Simulation summary

formula & symmetry & system & method & remark & result \\
\hline
HfB₂ (hafnium boride) & P6/mmm & migration of the Ag interstitial & HSE06 on r2SCAN geometries & not checked against measurements; a lower path may be missing; a hybrid on so coarse a k-mesh is unreliable in a metal & migration energy in the (001) plane 4.24 eV \\
a free-standing (-111) film of 6 cation layers cut from monoclinic (P21/c) Hf0.5Zr0.5O2 & - & Hf and Zr in alternate planes, with 2 H2O taken up on each face, doped with 2 Y for Hf and 1 O vacancy per 44 Å² cell, dopants in the outermost cation layer at the face with the higher vacuum level before doping & PBEsol on r2SCAN+rVV10 geometries & not checked against measurements; sensitive to the arrangement of H & ΔE_vac(doped) − ΔE_vac(undoped), both taken as the originally higher-E_vac face minus the originally lower one -1.43 eV \\
otherwise H-passivated diamond(001)-2×1 & - & reaction C2H2(g) → C2H2* (addition to dangling bonds; one C atom bonds to each site) at the two atoms of one dimer (bare C and bare C), 1.01 nm² simulation cell & ωB97M-V//r2SCAN+rVV10 & not checked against measurements & adsorption energy before reaction, E(adsorbed) − E(separated) -0.25 eV; reaction energy ΔE, separated reactants → product -3.81 eV \\
ordered Ga₀.₂₅Al₀.₇₅P & P-43m & Cu(Al) defect, chemically ordered alloy & r2SCAN with HSE06 band edges + a polaron self-interaction correction & this method missed its lab check on levels & zero-phonon energy for electron capture at a centre of charge -1 0.90 eV; lattice reorganization energy λ (e⁻ capture, initial q = -1) 0.17 eV; mean energy of the phonons coupled to electron capture by a center of charge -1 34 meV; lower bound on the electron–phonon coupling strength (Huang–Rhys S) for electron capture at defect charge -1 5.1; classical barrier for nonradiative electron capture in the -1 charge state 0.77 eV; emission linewidth at room temperature for electron capture by the -1 charge state 0.24 eV \\
C1 N4 Si2 & Aea2 & Tiᵢ defect, μi = μi(pure element) for every species & rev-vdW-DF2 with HSE06 band edges & a lower state may be missing; not checked against measurements & defect formation energy at mid-gap 0.44 eV; equilibrium charge state for a mid-gap Fermi level 0.00 e \\
perovskite CaTiO3 with 1 La for Ca and 1 Li for Ca in 8 formula units & - & lowest arrangement found, stress-free, space group Pm & DD-PBE0 on r2SCAN+rVV10 geometries & not checked against measurements & calculated energy band gap 4.02 eV \\
interstitial H near the Si(111)/Si₃N₄ interface & - & 0.9 Å from interface 1 in a-Si₃N₄, bonded to 1 N for q = +1 and to 1 N for q = -1 & HSE06 hybrid DFT & one site in one model; one charge is only metastable; the H stays a proton, with its electrons on the stack's own atoms; this method missed its lab check; includes rebonding & mass-weighted atomic displacement on charge capture or emission, ΔQ (+1/-1) 15.0 amu^½ Å \\
reaction MoCp2Cl2* → MoCpCl2* + (Cp)* on Mo(110) precovered with 14.3 Zn per nm² & - & periodic surface cell of 1.75 square nanometres & r2SCAN+rVV10//rev-vdW-DF2 & the same calculation in rev-vdW-DF2 missed its lab check on clean surfaces' barriers; the path may rise further; only an estimate, as no saddle converged & activation energy (Ea) relative to the adsorbed reactant state 1.50 eV; apparent activation energy relative to the gas-phase reactant -0.01 eV \\
rock salt MgO & - & vanadium-on-Mg substitution, charge +1, spin 1, about D4h symmetry, nucleus: O with 1 V at 2.02 Å and 5 Mg at 2.13 to 2.21 Å, 2.02 Å from the atom with the most spin, mean of 4 alike & DD-PBE0 on HSE06 geometries & the sign means little, as η is near 1 & nuclear quadrupole coupling constant of ¹⁷O -1.28 MHz \\
ZrSiO4 & I41/amd & F on O's site next to a vacancy of Zr, charge 0, spin 1/2, about C1 symmetry, nucleus: O with 1 Si at 1.61 Å and 2 Zr at 2.14 to 2.28 Å, 2.71 Å from the atom with the most spin & r2SCAN on HSE06 geometries & this charge is never the stable one; the sign means little, as η is near 1 & nuclear quadrupole coupling constant of ¹⁷O -2.39 MHz \\
an O vacancy near the interface of SiO2 on the polar faces of Al0.25Ga0.75N & - & 3.0 Å into the amorphous SiO2 from interface 1, the metal face, (0001), of Al0.25Ga0.75N against SiO2, total charge 0, reaction: Si-Si + H2O → Si-OH + H-Si & r2SCAN+rVV10 & one path at one site in one model; may include a change elsewhere in the stack; not checked against measurements & forward reaction barrier 3.39 eV; reverse activation energy 2.77 eV; energy difference between final and initial states, E_f − Ei 0.62 eV \\
the aqueous equilibrium [WO(OH)3(H2O)2] + C4H6O6 ⇌ [WO(C4H4O6)(OH)(H2O)] + 3 H2O & - & ligand, in any protonation state: L-tartrate & LC-ωPBE-D3(BJ)/SMD//B3LYP-D4 with no outer waters & not checked against measurements, and ωB97M-V/SMD's mean absolute error on binding constants is 9.3 log units & log_10 K (25 °C) 6.8 \\
hydrogen-covered AlN(000-1) & - & neutral Sc atom on Al's site, θ(H) = 3/4 of atop sites, 1.00 nm² surface cell & r2SCAN+rVV10 & its k-points omit Γ, so the gap may be too wide & E_HOMO of the slab with Sc in the second atomic layer, referenced to the vacuum level -4.04 eV; lowest unoccupied level of the slab with Sc in the second atomic layer, relative to vacuum -0.68 eV; highest occupied level of the slab (with Sc in the fourth atomic layer, relative to vacuum) -3.88 eV; lowest unoccupied level of the slab (with Sc in the fourth atomic layer, relative to vacuum) -0.67 eV \\
amorphous phase of In-Ga-Zn-O with 1:3:2 cation stoichiometry & - & Ga atom (bonded to 4 O; to 5 O without the defect; 2.00 Å from the defect) at an O vacancy (charge 0; the missing O was bonded to 1 In, 1 Ga and 2 Zn; nearest metals In at 1.5 Å, Zn at 1.8 Å, Ga at 2.0 Å, Zn at 2.5 Å and Ga at 3.6 Å) & LAK on r2SCAN geometries & such values missed their lab check; a learned potential made the glass & quadrupole interaction constant C_Q of the ⁷¹Ga nucleus 17.6 MHz \\
transition state of the gas-phase abstraction Ru(CH2CHCHCH2)(PhEt) + NH2 → Ru(cyclo[C(CHCH3)CHCHCHCHCH])(CH2CHCHCH2) + NH3 & - & doublet path; PhEt: ethylbenzene & ωB97X-D3(BJ) & - & r(C–H) for the bond being broken 1.28 Å; Mayer bond index of the breaking C···H bond 0.56; forming N–H bond length 1.31 Å; Mayer bond order of the forming N-H bond 0.51 \\
TiN(111), with a full layer of NH in the places of the next N & - & reaction N-H* + ZrCp(NMe2)3 → N-Zr(C5H5)(NMe2)2* + HNMe2 (first ligand exchange), 0.93 nm² cell & rev-vdW-DF2//r2SCAN+rVV10 & r2SCAN+rVV10 missed its lab check on barriers; a lower path may exist; crowded by its periodic images; includes a rearrangement after desorption & effective energy barrier including the desorption step (largest climb from any state to any later state) 1.59 eV \\